Simulation summary

Calculations on rock-salt lead(II) selenide with r2SCAN meta-GGA yield a lattice constant a of 6.179 Å, a density of 8.058 g/cm³, a mean distance to the nearest neighbour of 3.089 Å and a mean distance from Pb to its 6 nearest neighbours of 3.089 Å. Experiment gives PbSe (Fm-3m) a = 6.117 Å (cubic) and a density of 8.3 g/cm³ (rock salt, 300 K).

Calculations on Sr5BiAs2 in Fmmm with r2SCAN meta-GGA yield a lattice constant a of 12.16 Å, a lattice constant b of 12.17 Å and a lattice constant c of 14.89 Å.

Calculations on N substituting for O (site 2 of 2) in LuGe2TaO8 in I-4 (1 in 16) with HSE06 hybrid DFT yield a lattice constant a of 4.858 Å, a lattice constant c of 10.64 Å, a mean distance from the doped site to its nearest neighbour of 1.824 Å and a change in volume per atom of 0.936 %.

With r2SCAN meta-GGA, we obtain for dinickel boride (Ni2B) in I4/mcm, No. 140 a lattice constant a of 4.927 Å and a lattice constant c of 4.215 Å. Measurements on it find a = 4.989, c = 4.246 Å (CuAl2 type, X-ray powder diffraction).